When Ge at the Cu/TiN coincidence phase boundary with (111) planes facing each other and N-terminated TiN (minimum-energy site, areal solute density 1/0.66 nm⁻², commensurate 4:3 surface cells, θ = 30°, ε(TiN) = -2.4%, -2.4%) is calculated with r²SCAN (remark: an idealized interface, with no sites tried inside the TiN), the solute-to-nearest-Cu distance for the Ge solute is 2.44 Å, the QTAIM charge of the Ge solute is -0.02 e and the volume of the Voronoi polyhedron around the Ge solute is 11.6 Å3. We ran r²SCAN on Ge at the fcc Cu Σ5 (210)[001] symmetric tilt GB (ground-state solute position, one solute per 0.86 nm² of boundary) and found that its solute-to-nearest-Cu distance for the Ge solute is 2.27 Å, its QTAIM charge of the Ge solute is -0.05 e and its volume of the Voronoi polyhedron around the Ge solute is 12.2 Å3.